Calculated properties

1. the reaction CH3C(CH)O* → CH3C(C)O* + H* on Si-terminated MnP-type RhSi(011) (axes b < a < c): optB88-vdW//rev-vdW-DF2 (remark: the same calculation in rev-vdW-DF2 missed its lab check) activation energy from the adsorbed reactant 1.46 eV